Computed values

SiH(CH3)3 adsorbed on the Mo(110) surface precovered with 8.0 × 10^14 Cl atoms/cm², lateral cell area: 1.12 nm² by RPBE//rev-vdW-DF2 (remark: the same calculation in rev-vdW-DF2 missed its lab check on clean surfaces; an adsorbed state may be short-lived; it may split as it lands) -> change in adsorption energy from the clean surface (positive if weaker) -0.18 eV
amorphous In-Zn oxide (In:Zn = 1:2), O atom (neighbours Zn at 1.90 Å (which has 4 O), Zn at 1.91 Å (4 O), Zn at 1.92 Å (4 O); 2.16 Å from the defect) at an O vacancy (charge 0; the missing O was bonded to 2 In and 2 Zn; nearest metals Zn at 2.1 Å, Zn at 2.2 Å, In at 2.3 Å, In at 2.6 Å and Zn at 3.3 Å) by HSE06 ΔSCF on r2SCAN geometries (remark: not checked against measurements; a learned potential made the glass) -> core-level O 1s binding-energy shift (relative to its element's mean in the defect-free film) -0.59 eV
biaxially strained (+3.0%) clean Si(001)-(2×1), neutral In atom on Si's site, lateral cell area of 2.51 nm² by RPBE//r2SCAN+rVV10 (remark: r2SCAN+rVV10 missed its lab check; a bare dimer is flat rather than buckled in some state; a structure isn't fully relaxed; on this stretched face a flat dimer may be lower; the reference has a trapped carrier, so it depends on that one's depth) -> segregation energy from the ninth atomic layer to the top atomic layer (negative if favourable) -1.70 eV, segregation energy from the ninth atomic layer to the third atomic layer (between the dimer rows) (negative if favourable) -0.66 eV, segregation energy from the ninth atomic layer to the sixth atomic layer (negative if favourable) -0.11 eV
Os adatom on W(110) by RPBE (remark: the same calculation in r2SCAN+rVV10 missed its lab check on barriers) -> hopping diffusion barrier in the easiest direction 0.969 eV
alpha-Al2O3 (R-3c), Cl on O's site next to Si on Al's site, in its lowest form at each charge by HSE06 (remark: the supercell may bias an open shell's anisotropy; not checked against measurements) -> transition level above the valence band top at a hydrostatic volume change of -1.5% (0/-1) 7.322 eV, transition level above the valence band top at a hydrostatic volume change of +1.5% (0/-1) 7.150 eV, transition level above the valence band top at -2% biaxial strain in the (001) plane (0/-1) 7.465 eV, transition level above the valence band top at +2% biaxial strain in the (001) plane (0/-1) 6.809 eV, transition level above the valence band top at -1% strain under uniaxial stress along [100] in the most favourable orientation (0/-1) 7.240 eV, transition level above the valence band top at +1% strain under uniaxial stress along [100] in the most favourable orientation (0/-1) 7.118 eV
wurtzite gallium(III) nitride (No. 186), vacancy–beryllium defect pair (V_{N}–Be_{Ga}), charge +1, spin 1/2, about C3v symmetry, nucleus: Ga with 4 N at 1.93 to 1.98 Å, 3.08 Å from the atom with the most spin, mean of 6 alike by PBEsol on HSE06 geometries (remark: this charge is never the stable one) -> quadrupole coupling eQVzz/h of ⁶⁹Ga 9.99 MHz, net spin on the atom (in its Voronoi cell) 0.004 electrons
Mg/Zr co-doped rocksalt AlN with 12.5% Mg and 12.5% Zr on the cation sites, fully relaxed Al36Mg6Zr6N48 supercell, one special quasi-random structure by LDA (remark: the same calculation in r2SCAN+rVV10 missed its lab check) -> energy relative to the wurtzite phase 59.1 meV per formula unit
a Ge dangling bond (backed by three Ge) near the interface of HfO2 on Ge(001), 0.7 Å into the Ge from interface 2, the lower (001) face of Ge against HfO2, total charge 0, reaction: Ge-H + H′2 → Ge-H′ + HH′ by r²SCAN (remark: one path at one site in one model; an end point may not be fully relaxed; the path dips below its start; not checked against measurements) -> reaction energy (final less initial state) 0.00 eV
zinc blende ZnO with Na on 4.17% of the cation sites and In on 4.17% of the cation sites, stress-free, one quasi-random Zn44Na2In2O48 cell by r2SCAN+rVV10 (remark: not checked against measurements) -> lattice constant a 4.574 Å
H-terminated Ge(100)-(2×1) with one H per dimer atom, reaction Ge-H* + Si2Cl6 → Ge-Si(SiCl3)Cl2* + HCl (ligand exchange on a hydrogen-ended surface; SiCl3 = trichlorosilyl), lateral cell area of 1.28 nm² by rev-vdW-DF2//r2SCAN+rVV10 (remark: not checked against measurements) -> adsorption energy before reaction (negative if bound) -0.43 eV, reaction energy (from the separated reactants to the separated products) 0.14 eV, reaction energy (from the separated reactants to the separated products, at the best site found) 0.06 eV, reaction energy (from the separated reactants to the adsorbed products, before desorption) 0.09 eV, desorption energy of the gaseous product 0.05 eV
wurtzite aluminum nitride (No. 186), tin substitutional on aluminum, defect charge of +1 by r2SCAN + T-matrix (remark: not checked against measurements; the defect's scattering is probably a little low; a charged defect's resonance can depend on the cell's size) -> lowest resonant phonon-scattering frequency (sharp or broad, from the scattering phase shifts) 4.2 THz
monoclinic hafnium dioxide (No. 14), tungsten–tin defect pair (W_{Hf}–Sn_{Hf}), charge -1, spin 1/2, about C1 symmetry, nucleus: O with 1 W at 2.12 Å, 2 Hf at 2.14 to 2.21 Å and 1 Sn at 2.38 Å, 2.12 Å from the atom with the most spin by HSE06 (remark: this charge is never the stable one; may be spin-contaminated) -> principal ¹⁷O hyperfine value (smallest in size) 41.0 MHz, principal ¹⁷O hyperfine value (middle in size) 47.7 MHz, principal ¹⁷O hyperfine value (largest in size) 70.9 MHz, core-polarization part of the isotropic ¹⁷O hyperfine coupling -5.92 MHz
distorted cubic TaN(100) without adsorbates, surface Ta atom (bonded to 5 N, and to 2 C of the adsorbate; 0.6 Å below the adsorbate-free surface's top heavy atom) beside intact adsorbed thiophene, adsorbed at an areal density of 0.65/nm² by RPBE ΔSCF on r2SCAN+rVV10 geometries (remark: its lab check passed, but had no case like this; the thin slab distorts; the surface is metastable, as it has a lower form; the slab is probably too thin, so it may be 0.4 eV off) -> core-level Ta 4f7/2 binding-energy shift (relative to the substrate's own line) -0.12 eV
S diffusion along the coincidence interface of Cu(111) with O-terminated α-quartz SiO2(0001), matched at 4:1 surface cells, rotated by 0°, SiO2 strained by 2.8% and 2.8% by r²SCAN (remark: this method missed its lab check; an idealized interface; may depend on the cell's width) -> activation energy in the easiest direction minus the bulk's -0.34 eV, activation energy in the easiest direction minus the bulk's, plus the segregation energy -1.55 eV
RhCl2 adsorbed on Al/Rh-terminated RhAl(110) precovered with 4.9 I per nm², 1.01 nm² cell by rev-vdW-DF2 -> net Bader charge on the adsorbate -1.15 e, work function change on adsorption 0.08 eV, highest harmonic wavenumber of the adsorbate 303 cm-1
monoclinic zirconium oxide, tellurium substitutional on oxygen, charge +1, spin 1/2, on the O site with 3 Zr at a mean 2.09 Å, about C1 symmetry, nucleus: O with 3 Zr at 2.05 to 2.18 Å, 3.24 Å from the atom with the most spin by r2SCAN on HSE06 geometries (remark: this charge is never the stable one; in a test radical the isotropic part was over 25% off the all-electron value) -> isotropic ¹⁷O hyperfine coupling a -7.26 MHz, axial ¹⁷O hyperfine coupling b (A∥ = a + 2b) -2.78 MHz